Computed values

Within scalar-relativistic LDA, an isolated pair of neutral Sc atoms (lowest electronic state found, relative to the separate atoms) (remark: not checked against measurements) is found to have a pair interaction energy at an interatomic distance of 1.8 Å of -0.830 eV, a pair interaction energy at an interatomic distance of 2 Å of -1.822 eV and a pair interaction energy at an interatomic distance of 2.2 Å of -2.018 eV.
an isolated pair of neutral As and Hf atoms (lowest electronic state found, relative to the separate atoms) was studied in scalar-relativistic Hartree-Fock (remark: not checked against measurements; lacks spin-orbit coupling, which matters here), where its pair interaction energy at an interatomic distance of 1.6 Å equals 15.01 eV, its pair interaction energy at an interatomic distance of 1.8 Å equals 5.539 eV, its pair interaction energy at an interatomic distance of 2 Å equals 1.313 eV and its pair interaction energy at an interatomic distance of 2.2 Å equals -0.165 eV.
an isolated pair of neutral Be and Si atoms (lowest electronic state found, relative to the separate atoms) was studied in scalar-relativistic MP2 (remark: not checked against measurements), where its pair interaction energy at an interatomic distance of 0.25 Å equals 930.9 eV, its pair interaction energy at an interatomic distance of 0.3 Å equals 660.3 eV, its pair interaction energy at an interatomic distance of 0.35 Å equals 475.9 eV, its pair interaction energy at an interatomic distance of 0.4 Å equals 346.9 eV, its pair interaction energy at an interatomic distance of 0.45 Å equals 255.9 eV and its pair interaction energy at an interatomic distance of 0.5 Å equals 191.3 eV.
an isolated pair of neutral B and Mn atoms (lowest electronic state found, relative to the separate atoms) was studied in scalar-relativistic PBE0 (remark: not checked against measurements), where its pair interaction energy at an interatomic distance of 0.1 Å equals 9058.1 eV, its pair interaction energy at an interatomic distance of 0.125 Å equals 6341.3 eV, its pair interaction energy at an interatomic distance of 0.15 Å equals 4652.7 eV, its pair interaction energy at an interatomic distance of 0.2 Å equals 2703.4 eV, its pair interaction energy at an interatomic distance of 0.25 Å equals 1674.2 eV and its pair interaction energy at an interatomic distance of 0.3 Å equals 1093.4 eV.
Within scalar-relativistic Hartree-Fock, the Li + Cs system (two neutral atoms in free space) (zero of energy at infinitely separated atoms, lowest electronic state obtained) (remark: not checked against measurements) is found to have a pair interaction energy at an interatomic distance of 0.35 Å of 969.3 eV, a pair interaction energy at an interatomic distance of 0.4 Å of 705.8 eV, a pair interaction energy at an interatomic distance of 0.45 Å of 531.1 eV, a pair interaction energy at an interatomic distance of 0.5 Å of 408.2 eV, a pair interaction energy at an interatomic distance of 0.6 Å of 249.3 eV and a pair interaction energy at an interatomic distance of 0.7 Å of 157.3 eV.
the Y + Zr system (two neutral atoms in free space) (zero of energy at infinitely separated atoms, lowest electronic state obtained) was studied in scalar-relativistic Hartree-Fock (remark: not checked against measurements), where its pair interaction energy at an interatomic distance of 2.2 Å equals 1.530 eV and its pair interaction energy at an interatomic distance of 2.4 Å equals 0.429 eV.
Within scalar-relativistic CCSD(T), an isolated system of two neutral palladium atoms (zero of energy at infinitely separated atoms, lowest electronic state obtained) (remark: not checked against measurements) is found to have a pair interaction energy at an interatomic distance of 1 Å of 212.5 eV, a pair interaction energy at an interatomic distance of 1.1 Å of 136.1 eV, a pair interaction energy at an interatomic distance of 1.2 Å of 87.50 eV, a pair interaction energy at an interatomic distance of 1.3 Å of 56.18 eV, a pair interaction energy at an interatomic distance of 1.4 Å of 35.49 eV and a pair interaction energy at an interatomic distance of 1.5 Å of 21.87 eV.
the V + Sb system (two neutral atoms in free space) (zero of energy at infinitely separated atoms, lowest electronic state obtained) was studied in scalar-relativistic CCSD(T) (remark: not checked against measurements), where its pair interaction energy at an interatomic distance of 2.2 Å equals -1.188 eV.